Calculated properties

[r2SCAN+rVV10] C₆H₄BO₂Cl (C2/c): n(C 2p) per atom summed over filled states = 2.8, mean energy of the filled carbon 2p states measured from the valence band edge = -4.94 eV, n(H 1s) per atom summed over filled states = 0.7, mean energy of the filled hydrogen 1s states measured from the valence band edge = -5.91 eV, n(B 2p) per atom summed over filled states = 1.2, mean energy of the filled boron 2p states measured from the valence band edge = -6.17 eV